{"compound": "substitutionally Ta-doped Σ5 (210)[001] symmetric tilt GB in fcc Cu", "system": "one Ta atom per 0.14 nm² of boundary, pulled along its normal at 0 K with the lateral lattice held, 30-site bicrystal 3.6 Å across at its narrowest with boundaries 12 Å apart", "method": "RPBE", "remark": "not checked against measurements", "theoretical tensile strength change compared with the solute-free boundary [%]": 11.3}